crystal & space group & case & functional & result \\
\hline
orthorhombic Ni$_5$GeO$_4$(BO$_3$)$_2$ & Pmc2$_1$ & (101)-oriented surface & r²SCAN+U & surface energy 1.25 J/m2 \\
tetragonal RbGa$_3$ & I$\bar{4}$m2 & - & HSE06 & calculated least direct gap 0.78 eV \\
tetragonal Y$_2$MgCu$_2$ & P4/mbm & - & r2SCAN & formation energy -0.23 eV/atom \\
tetragonal Ag$_2$MgSnTe$_4$ & I$\bar{4}$2m & - & r²SCAN with the gap of HSE06, with independent particles & highest principal long-wave refractive index 3.05; energy of the single oscillator that stands for its dispersion 2.7 eV \\